Simulation summary

At the HSE level, BaSrP2O7 in #62 shows a calculated electronic band gap of 6.99 eV.